Calculated properties

## low quartz (SiO$_2$), (Ge$_{\mathrm{Si}}$–S$_{\mathrm{O}}$) defect complex, in its lowest form at each charge
DFT-HSE06 results
remark: the supercell may bias an open shell's anisotropy; not checked against measurements
slope of the formation energy with tensile biaxial strain in the (001) plane (charge +1, Fermi level at the valence band top): -46 meV/%
slope of the formation energy with tensile strain under uniaxial stress along [100] (charge +1, Fermi level at the valence band top, minimum over orientations): -52 meV/%
slope of the formation energy with tensile strain under uniaxial stress along [100] (charge +1, Fermi level at the valence band top, maximum over orientations): -7 meV/%

## Si(111) with a monolayer of H (one on each outermost Si atom), etch step (*Si)GeH2(OH) + H(g) → *Si• + GeH3(OH)(g) (H• breaking the last Ge-Si back bond, from the Ge side), 1.15 nm² cell
r²SCAN+rVV10 results
zero-point correction to the activation barrier (from the adsorbed state): 0.01 eV
zero-point correction to the transition-state energy (relative to the separated reactants): 0.04 eV
zero-point correction to the adsorption energy before reaction: 0.03 eV
zero-point correction to the reaction energy (from the separated reactants to the separated products): 0.17 eV